ScB2AlN4 (space group P-42m, No. 111)
functional: DFT (PBEsol)
hole effective mass (harmonic mean over directions): 1.502 mₑ

HgCsAs3O6 (space group R3, No. 146), +1% biaxial strain in the (0001) plane
functional: DFT (r2SCAN)
V/N: 20.4 Å³/atom

AlSc3O6 (space group R3, No. 146)
functional: DFT (PBEsol)
formation energy per atom: -3.47 eV per atom

YLuO3 (space group P3m1), -2% biaxial strain in the (0001) plane
functional: PET-OMAD-S (machine-learned potential)
V/N: 12.7 Å³/atom